HSE12s gives a (010)-oriented film of AlAg$_{5}$La$_{6}$ (roughly 8 Å in thickness, a {110} face of the cubic parent, outermost silver substituted with magnesium) a workfunction of 3.46 eV. DFT (r2SCAN) gives a neutral Ta vacancy (next to 1 Au, 3 Ta and 12 V) in AuV$_{8}$Ta$_{3}$ (P3m1, trigonal) (pure-element reservoirs, 36-atom supercell) an E$_{form}$ of 5.28 eV. hybrid DFT (HSE06) gives a neutral Zr-on-Ti antisite (site 2 of 2) in ZrTiN2 (P-3m1) (48-atom cell) a near-Fermi-level density of states (DOS, window half-width ≈ 0.4 eV) of 0.299 states/eV per atom. r2SCAN+SOC predicts that F substituting for N in Zr4RuN2 (Cmcm) (1 in 8) (remark: doubtful: it includes the strain energy of another functional's geometry) has an energy of substitution of -0.36 eV. DFT (r2SCAN) predicts that AgCu3In (P-1) (remark: doubtful: it includes the strain energy of another functional's geometry) has a formation energy of 0.04 eV atom⁻¹. r2SCAN+SOC gives an Ir dopant on a Pt site (site 1 of 7) in Al$_{5}$Pt$_{11}$ (P2/m, monoclinic) (1/22 substitution) (remark: doubtful: it includes the strain energy of another functional's geometry) an energy of substitution of 0.63 eV. DFT (PBEsol) gives a Ti dopant on a W site in AlCo$_{2}$W (P4/mmm, tetragonal) (1/8 substitution) a near-Fermi-level density of states (DOS, window half-width ≈ 0.4 eV) of 0.577 states/eV per atom. hybrid DFT (HSE06) gives In$_{4}$AgRh$_{5}$ (P4/mmm, tetragonal) a near-Fermi-level density of states (DOS, window half-width ≈ 0.2 eV) of 0.240 states/eV per atom. hybrid DFT (HSE06) predicts that a (11-20) slab of TbNaS$_{2}$ (R-3m, rhombohedral) (t$_{film}$ = 4.0 Å) has a theoretical bandgap of 3.90 eV. PET-OMAD-S (machine-learned potential) predicts that Pd$_{3}$ZrSc$_{2}$ (P4/mmm, tetragonal) has a c$_{44}$ of 46.94 GPa, a Poisson's ratio ν$_{H}$ in the Hill approximation of 0.389, an aggregate compressional wave velocity V$_{P}$ of 4.452 km s⁻¹, a v$_{t}$ (polycrystal) of 1.898 km s⁻¹ and a Debye temperature derived from elastic moduli of 245.7 K. DFT (r2SCAN) gives the (10-10) surface of NiSn (P6/mmm) (10.6 Å film) a near-Fermi-level density of states (DOS, window half-width ≈ 0.2 eV) of 0.610 states/eV per atom. DFT (r2SCAN) gives the (010) surface of KLiCu2Cl4 (I222) (11.0 Å film) a theoretical E$_{g}$ (direct) of 2.871 eV. DFT (PBEsol) predicts that a (001)-oriented film of Cu$_{4}$NiPt$_{4}$ (roughly 7 angstroms thick, using the ordered phase's crystallographic axes, outermost copper atoms replaced by lithium) has an average nearest-neighbor distance ⟨d$_{NN}$⟩ of 2.543 angstrom, a thickness d from the bottommost to the topmost atom of 5.857 angstrom and a shortest interatomic distance between a substituted site and the remainder of the film of 2.596 angstrom. DFT (r2SCAN) gives a (11-20) slab of Al$_{4}$PAs$_{3}$ (P3m1, trigonal) (t$_{film}$ = 9.9 Å) a surface energy per unit area of 0.80 J m-2. DFT (r2SCAN) gives Ga$_{2}$TiHf$_{2}$ (P4/mbm, tetragonal) a near-Fermi-level density of states (DOS, window half-width ≈ 0.4 eV) of 0.574 states/eV per atom, a spin polarization near the Fermi level of 3.09 % and a maximum local spin moment of 1.189 μ_B. WC predicts that a (010) slab of Y$_{6}$AsSe$_{5}$ (C2/m, monoclinic) (t$_{film}$ = 18.1 Å) has a near-Fermi-level density of states (DOS, window half-width ≈ 0.2 eV) of 0.445 states/eV per atom. r2SCAN+rVV10 gives an As dopant on a Ge site (site 3 of 7) in Sn$_{3}$Ge$_{7}$Si$_{2}$ (Cm, monoclinic) (1/21 substitution) (remark: doubtful: it includes the strain energy of another functional's geometry) an energy of substitution of 0.49 eV. DFT (PBEsol) predicts that In4Al5Ga3P6As6 (P1) has a formation energy of -0.33 eV atom⁻¹. DFT (LDA) predicts that neutral antisite Rh on the Ge sublattice (site 1 of 2) in Rh$_{2}$CaBaGe$_{2}$ (P4mm, tetragonal) (supercell of 24 atoms) has a near-Fermi-level density of states (DOS, window half-width ≈ 0.4 eV) of 0.544 states/eV per atom. DFT (r2SCAN) predicts that a (100) slab of HgCuSI (Pna2$_{1}$, orthorhombic) (t$_{film}$ = 10.6 Å) has a surface energy per unit area of 0.16 J m-2. r2SCAN+D3(BJ)-ATM predicts that a (001) slab of TaTlSe$_{3}$ (Pnma, orthorhombic) (t$_{film}$ = 14.7 Å) has an ionisation energy of 5.31 eV. hybrid DFT (HSE06) predicts that a Bi dopant on a Ti site (next to 2 C and 4 N) in HfTiCN (Pmm2, orthorhombic) (1/8 substitution) has a near-Fermi-level density of states (DOS, window half-width ≈ 0.4 eV) of 0.176 states/eV per atom. DFT (r2SCAN) predicts that Be2SbN3 (Cmc21) has an atomic volume of 9.7 Å^3/atom. M08-HX gives Ge substituting for N (4-fold site) in Mg3BN3 (P63/mmc) (1 in 18) a total spin magnetic moment of the cell of 1 μ_B and a maximum local spin moment of 0.436 μ_B. DFT (PBEsol) predicts that V$_{2}$Ti$_{3}$ZrC$_{6}$ (C2/m, monoclinic) has a near-Fermi-level density of states (DOS, window half-width ≈ 0.4 eV) of 0.351 states/eV per atom. DFT (r2SCAN) predicts that the (111) surface of Rb2ReCl6 (Fm-3m) (11.5 Å film) (remark: not the ground state) has a surface energy per unit area of 0.09 J m-2. HISS predicts that a neutral O vacancy (2-fold site) in NaInGe2O6 (C2/c) (40-atom cell) has a theoretical largest gap near E$_{F}$ of 4.829 eV and a theoretical energy of the lowest unoccupied state relative to the highest occupied state of 4.829 eV. SOGGA11 predicts that a neutral Ge vacancy (site 13 of 15) in Ge$_{15}$Si (Cm, monoclinic) (germanium-rich, 64 atoms/cell) (remark: doubtful: it includes the strain energy of another functional's geometry) has an E$_{form}$ of 1.68 eV. DFT (PBEsol) predicts that Ni$_{5}$Co$_{5}$Fe$_{2}$ (C2/m, monoclinic) has a magnetic moment of 1.36 Bohr magnetons per atom. DFT (PBEsol) gives SnVBaF$_{6}$ (P1, triclinic) a maximum local spin moment of 2.225 μ_B. DFT (PBEsol) predicts that neutral B at an interstitial site in ZrN (zirconium(III) nitride) (I4/mmm, tetragonal) (biaxially strained by +1.6% in the (001) plane, supercell of 32 atoms, zirconium-rich) has an E$_{form}$ of 3.35 eV. BEEF-vdW predicts that Hf2Cu3Ga (Fmmm) has a near-Fermi-level density of states (DOS, window half-width ≈ 0.4 eV) of 0.699 states/eV per atom.